First-principles data

Compound, Space group, Case, Method, Total magnetic moment per cell [Bohr magnetons], Maximum spin magnetic moment on a single atom [Bohr magnetons]
orthorhombic MgGeN2, Pna21, "neutral Mg vacancy, 32-atom cell", PBEsol, 2, 0.407